Computed values

formula & method & remark & result \\
\hline
cubic CdTe(110)/cubic ScPtSb(110), lattice match 2 & r²SCAN+rVV10 & - & separation work 1.01 J m-2; minimum distance across the interface d$_{min}$ 2.63 angstrom; interface dipole Δ 0.0540 eV \\
hexagonal Zr(0001)/orthorhombic SrCaSi(001) & r²SCAN+rVV10 & this method failed a lab check: work of separation & separation work 1.73 J m-2 \\
orthorhombic GeAsSe(001)/cubic PbSe(100) & r²SCAN+rVV10 & - & separation work 0.338 J m-2; minimum distance across the interface d$_{min}$ 3.40 angstrom; interface dipole Δ 0.00949 eV \\
B2 YAg(111)/fcc Au(111) & r²SCAN+rVV10 & - & separation work 3.18 J m-2; minimum distance across the interface d$_{min}$ 2.84 angstrom; contact potential difference Φ(YAg) − Φ(Au) -2.67 eV \\